Computed values

Compound & Symmetry & Case & Method & Remark & Result \\
\hline
tetragonal iridium dioxide & P4$_2$/mnm & rutile-type structure, in tension along [100], other stresses relaxed & r²SCAN & run without spin, though a magnetic state lies lower at the highest stress & transverse strain (perpendicular to the load and to [010], at 15% tensile strain) -1.2 %; transverse strain (perpendicular to the load and to [010], at 17.5% tensile strain) -1.4 %; transverse strain (perpendicular to the load and to [010], at 20% tensile strain) -1.6 %; transverse strain (perpendicular to the load and to [010], at 22.5% tensile strain) -1.8 %; transverse strain (perpendicular to the load and to [010], at 25% tensile strain) -1.9 %; transverse strain (perpendicular to the load and to [010], at 27.5% tensile strain) -2.0 % \\
TaN & Fm-3m & in tension along [110], other stresses relaxed & r²SCAN & in r2SCAN the structure is unstable, or nearly so, even before it's strained & transverse strain (perpendicular to the load and to [001], at 7.5% tensile strain) -5.2 % \\
C & Fd-3m & under a constant hydrostatic tension of 2 GPa, in tension along [100], other stresses relaxed, stress and strain counted from the hydrostatic state & r²SCAN & - & transverse strain (along [010], at 1% tensile strain) -0.1 %; transverse strain (along [010], at 2.5% tensile strain) -0.2 %; transverse strain (along [010], at 5% tensile strain) -0.3 %; transverse strain (along [010], at 7.5% tensile strain) -0.4 %; transverse strain (along [010], at 10% tensile strain) -0.4 %; transverse strain (along [010], at 12.5% tensile strain) -0.4 % \\
germanium & Fd$\bar{3}$m & ordered alloy with lead at a site fraction x = 1/16 on the germanium sublattice, neutral Ge15Pb cell of symmetry F-43m, in tension along [111], other stresses relaxed & r²SCAN & - & transverse strain (along [1-10], at 15% tensile strain) -1.6 %; transverse strain (along [1-10], at 16.5% tensile strain) -1.7 %; transverse strain (along [1-10], at 17.5% tensile strain) -1.9 %; transverse strain (along [1-10], at 18.8% tensile strain) -2.0 %; transverse strain (along [1-10], at 20% tensile strain) -2.3 % \\